{"compound": "scandium dioxide (ScO2)", "space_group": "P-1", "method": "DFT (r2SCAN)", "remark": "without LO-TO splitting", "highest zone-center phonon frequency [cm-1]": 1062}
{"compound": "Ba2Zn2SiSn", "space_group": "P-6m2", "method": "hybrid DFT (HSE06)", "remark": "without LO-TO splitting", "highest zone-center phonon frequency [cm-1]": 223}
{"compound": "PbVAsO6", "space_group": "P312", "method": "DFT (r2SCAN)", "remark": "without LO-TO splitting", "highest zone-center phonon frequency [cm-1]": 725}
{"compound": "ordered Sr0.5Ca0.5Sb2", "space_group": "P-1", "system": "(001) plane strained biaxially by -0.5%", "method": "DFT-PBEsol", "remark": "without LO-TO splitting", "highest zone-center phonon frequency [cm-1]": 178}
{"compound": "SnCuHf", "space_group": "P63mc", "system": "ε_[1-100] = +1%, uniaxial", "method": "DFT-PBEsol", "remark": "without LO-TO splitting", "highest zone-center phonon frequency [cm-1]": 213}
{"compound": "scandium niobate (ScNbO4)", "space_group": "I41/a", "method": "DFT-PBEsol", "remark": "without LO-TO splitting", "highest zone-center phonon frequency [cm-1]": 775}
{"compound": "TaLuS4", "space_group": "C2/c", "system": "ε_[001] = +0.5%, uniaxial", "method": "PET-MAD-S 1.6 (machine-learned potential)", "remark": "without LO-TO splitting", "highest zone-center phonon frequency [cm-1]": 441}
{"compound": "Al2Ge4O11", "space_group": "P-1", "method": "rVV10", "remark": "without LO-TO splitting", "highest zone-center phonon frequency [cm-1]": 1024}
{"compound": "Co2ScYMg", "space_group": "I-4m2", "method": "SevenNet-0 (machine-learned potential)", "remark": "without LO-TO splitting", "highest zone-center phonon frequency [cm-1]": 302}
{"compound": "In2Zr4BC", "space_group": "P-3m1", "method": "DFT-PBEsol", "remark": "without LO-TO splitting", "highest zone-center phonon frequency [cm-1]": 561}
{"compound": "CuPt2Mo4Nb", "space_group": "P-4m2", "method": "DFT-PBEsol", "remark": "without LO-TO splitting", "highest zone-center phonon frequency [cm-1]": 304}
{"compound": "MgCdZn2S4", "space_group": "I-42m", "method": "DFT (r2SCAN)", "remark": "without LO-TO splitting", "highest zone-center phonon frequency [cm-1]": 372}